formula; space group; system; functional; remark; result
dinickel silicide; Pnma; vacancy-mediated Y diffusion, at a Ni lattice site with a paired Ni vacancy, cell axes ordered b < a < c; DFT (r2SCAN); -; "Bader charge on Y at the saddle point 1.51 e; transition-state yttrium magnetic moment 0 μ_B; relaxation volume ΔV_rel at the transition state 17.5 Å3; closest Y-Ni contact in the saddle-point configuration 2.60 Å; closest Y-Si contact in the saddle-point configuration 2.68 Å"
AlN(10-10), otherwise clean; -; "reaction Zn(C2H5)2(g) + NH2* → NH(ZnC2H5)* + C2H6(g) (exchange with a surface group; the two bonds swap partners) at a surface Al atom, with H bound to one N next to the site, in a cell of 1.23 nm²"; r2SCAN+rVV10; not checked against measurements; "overall reaction energy ΔE (isolated reactants → isolated products) -1.85 eV; energy change on going from infinitely separated reactants to surface-bound products, before any desorb -2.35 eV; volatile by-product desorption energy 0.51 eV"
rutile GeO2; P42/mnm; Al on Ge's site next to Si on Ge's site, charge 0, spin 1/2, about Cs symmetry, nucleus: Si with 6 O at 1.75 to 1.94 Å, part of the defect, 1.94 Å from the atom with the most spin; PBEsol on HSE06 geometries; the isotropic part lacks core polarization; "²⁹Si isotropic hyperfine coupling constant 11.5 MHz; anisotropic ²⁹Si hyperfine constant b (A∥ = a + 2b) -0.10 MHz"
interstitial H near the interface of SiO2 on relaxed Si0.25Ge0.75(001); -; 0.6-Å depth in Si₀.₂₅Ge₀.₇₅ relative to interface 2, 2 Si first neighbours at q = +1 versus 1 at q = -1; hybrid DFT (HSE06); "one site in one model; its rebonding leaves an atom further out short of a bond; this method missed its lab check"; effective U for charge state 0 -0.59 eV